{"compound": "the reaction 1/2 [RuF5]2(g) + 5/3 SiH3CH3(g) → Ru(s) + 5/3 SiF3CH3(g) + 5/2 H2(g)", "method": "r2SCAN+rVV10//rev-vdW-DF2", "remark": "this method missed its lab check, putting depositions too far uphill", "ΔE_el for the reaction [eV]": -10.26, "free energy change of the reaction at 200 °C, 1 bar of each gas [eV]": -11.39, "free energy change of the reaction at 300 °C, 1 bar of each gas [eV]": -11.61, "free energy change of the reaction at 400 °C, 1 bar of each gas [eV]": -11.83}
{"compound": "MoO2(C2H4)Br(a) → MoO2Br(a) + C2H4(a) on the molybdenum (110) surface", "method": "rev-vdW-DF2", "breaking Mo-C bond distance at the TS [Å]": 3.19, "magnitude of the imaginary vibrational wavenumber at the saddle point, slab kept rigid [1/cm]": 77, "q_Bader(ads) at the TS [e]": -2.56, "ZPE correction to the forward barrier [eV]": -0.02}